First-principles data

[r2SCAN] LiBa2CuH6 (Fm-3m): ΔE_hull = 38 meV per atom, cohesive energy (E_coh) = 2.85 eV/atom, ρ = 4.68 g/cc